amorphous InGaZnO4 of low density (5.53 g/cm³), In atom (bonded to 4 O; to 5 O without the defect; 2.55 Å from the defect) at an O vacancy holding one H (charge +1; as H on metal; the missing O was bonded to 3 In and 1 Ga; nearest metals Ga at 1.9 Å, In at 2.3 Å, In at 2.4 Å, In at 2.5 Å and In at 3.0 Å) by HSE06 on r2SCAN geometries (remark: such values missed their lab check, which had only other elements; a learned potential made the glass) => nuclear quadrupole interaction constant C_Q(¹¹⁵In) -278 MHz